Crystal	Space group	Case	Functional	Result	measured
Nb3Ga2	P4/mbm	interstitial O	r2SCAN	binding energy for single-O insertion 2.93 eV; relaxation volume of one O interstitial 6.7 Å³; change in total magnetization of the cell upon insertion of one O atom 0.00 μ_B	-
vanadium oxide V2O5	#58	-	HSE06	theoretical band gap 2.51 eV	V2O5 (Pmmn): band gap = 2.23 eV